First-principles data

## Ta₃Ru [P4/mmm, No. 123]
v2-sregTM results
density of electronic states g(E) within roughly 0.4 eV on either side of the Fermi level: 0.515 states/eV per atom

## Mg2NiCu3 [R-3m], Zn substituting for Mg, 1 in 8
vdW-DF-cx results
density of electronic states g(E) within roughly 0.4 eV on either side of the Fermi level: 0.392 states/eV per atom

## W₂Al₅ [P4/mbm, No. 127], neutral vacant Al site (Va_Al) (site 2 of 2), 42-atom cell
HSE06 results
remark: doubtful: a label or description may not fit the structure that was computed
density of electronic states g(E) within roughly 0.4 eV on either side of the Fermi level: 0.362 states/eV per atom

## CaCu₃S₃ [R3̄, No. 148], Pb atom occupying a Ca lattice site (Pb_Ca), 1 in 4
HISS results
density of electronic states g(E) within roughly 0.4 eV on either side of the Fermi level: 0.413 states/eV per atom

## Ti₄InN₂S [P6̄m2, No. 187], Cd atom occupying an In lattice site (Cd_In), 1 in 4
vdW-DF3-opt1 results
density of electronic states g(E) within roughly 0.4 eV on either side of the Fermi level: 0.485 states/eV per atom

## Sr₂Pd₄PSb₃ [P4̄m2, No. 115]
OFR2 results
density of electronic states g(E) within roughly 0.4 eV on either side of the Fermi level: 0.487 states/eV per atom

## MgTi2CrIr2Al2 [P-4m2], Au substituting for Ir (14-fold site), 1 in 8
PBEsol results
density of electronic states g(E) within roughly 0.4 eV on either side of the Fermi level: 0.515 states/eV per atom
maximum local spin moment: 1.064 μ_B
spin polarization near the Fermi level: -0.70 %

## In₆AsSb₅ [P1̄, No. 2], Si atom occupying a Sb lattice site (Si_Sb) (site 3 of 3), 1 in 10
PBEsol results
density of electronic states g(E) within roughly 0.4 eV on either side of the Fermi level: 0.555 states/eV per atom

## Cu₂ZnGeS₂Te₂ [Fmm2, No. 42], Ga atom occupying a Ge lattice site (Ga_Ge), 1 in 4
SG4 results
density of electronic states g(E) within roughly 0.4 eV on either side of the Fermi level: 0.182 states/eV per atom

## TiTaRuAl₅ [P4/mmm, No. 123]
PBEsol+SOC results
density of electronic states g(E) within roughly 0.4 eV on either side of the Fermi level: 0.641 states/eV per atom

## Mg₅Y [R32, No. 155], neutral antisite Mg on the Y sublattice (Mg_Y), 24-atom cell
PBEsol results
density of electronic states g(E) within roughly 0.4 eV on either side of the Fermi level: 0.600 states/eV per atom

## AuCuSn₂ [P3̄m1, No. 164]
HSE06 results
density of electronic states g(E) within roughly 0.4 eV on either side of the Fermi level: 0.270 states/eV per atom